Calculations on Ba2ZnF6 [Cmce] with r²SCAN yield a heat of formation of -3.67 eV atom⁻¹.

Calculations on ThOsSi3 [I4mm] with r²SCAN yield a volume of 17.9 Å^3/atom.

Calculations on WTeO6 [R-3] with HSE06 yield a theoretical smallest direct band-gap energy Eg,dir of 3.93 eV.

Calculations on MgPtAu [Pnma] with r²SCAN yield a ρ of 14.20 g/cm³, an energy relative to the most stable decomposition products of 53 meV/atom, a cohesive energy of 4.20 eV atom⁻¹ and an electronic density of states at the Fermi level N(EF) of 0.32 per eV per atom.

With r2SCAN+rVV10, we obtain for Ca2RuSi [P4/nmm] a volume of 25.7 Å^3/atom.

Calculations on BeGaAlTe4 [I-4] with r2SCAN+rVV10 yield a ρ of 5.12 g/cm³ and a cohesive energy of 3.42 eV atom⁻¹.

Calculations on GaN: GaN with 1 C and 1 Mg added, and 2 Ga and 1 N removed, in charge state −2, structure 030b77 with our DFT code (PBEsol) yield a net change in energy since the start of -0.09 eV.

Calculations on Nb2Sn5 [P-1] with r2SCAN+rVV10 yield a ρ of 8.09 g/cm³, an energy relative to the most stable decomposition products of 47 meV/atom, a cohesive energy of 4.50 eV atom⁻¹ and an electronic density of states at the Fermi level N(EF) of 0.47 per eV per atom.

Calculations on Si: silicon with 2 O and 2 P added, and 2 Si removed, in charge state +1, structure 7f4775 with our DFT code (PBEsol) yield a net change in energy since the start of -2.32 eV.

Calculations on Ho2MgSe4 [Fd-3m] with r2SCAN+rVV10 yield a ρ of 5.82 g/cm³ and an energy relative to the most stable decomposition products of 6 meV/atom.

As measured, BaSO4 (baryte, Pnma) has a formation enthalpy of -1473.2 kJ/mol. Calculations on barium sulfate [I-42m] with r²SCAN yield a heat of formation of -2.40 eV atom⁻¹.

With r2SCAN+rVV10, we obtain for Y2HfTe5 [C2/m] a net magnetic moment μ of 0.00 Bohr magnetons per atom.

With VASP (PBE), we obtain for Cd incorporated in a layer of Ga18In18N36 1000 nm thick with a dopant density of 1e17 per cm³ a trap energy measured from the top of the valence band of 0.2221 eV, a log10 of the SRH recombination lifetime of -4.63 s and a solar cell efficiency of 22.9 %.

Calculations on ThScSb [I4/mmm] with r2SCAN+rVV10 yield a ρ of 8.12 g/cm³, a cohesive energy of 5.28 eV atom⁻¹ and an electronic density of states at the Fermi level N(EF) of 0.79 per eV per atom.

With PBE, we obtain for interstitial He in Ti4N5 [C2/m] an E_bind (single He interstitial) of -1.08 eV, a relaxation volume Ω_rel of an interstitial helium atom of 2.2 Å3 and a net spin moment change of the simulation cell after inserting one helium atom of 0.00 μ_B.

Calculations on AcThB2C2 [P-1] with r²SCAN yield a ρ of 8.29 g/cm³, an energy relative to the most stable decomposition products of 30 meV/atom, a cohesive energy of 6.62 eV atom⁻¹ and an electronic density of states at the Fermi level N(EF) of 0.34 per eV per atom.